DFT results

Calculations on magnesium-doped c-GaN with a doping level of 10^15.8 cm⁻³, grown in 10^−2 bar of hydrogen at 850 °C (anion share 0.9) and post-annealed at 800 °C with r²SCAN (remark: hydrogen from H2 or its compound with the anion, whichever gives it the lower chemical potential) yield a Fermi level E_F at room temperature of 0.250 eV and an acceptor binding energy of 0.127 eV.